Computed values

When CdAsP [C2] is calculated with PET-OMat-S (machine-learned potential), the bulk modulus B0 is 37 GPa.

When CoPd2 [I4/mmm] is calculated with GGA-PBEsol, the cell volume per atom is 13.3 A^3/atom.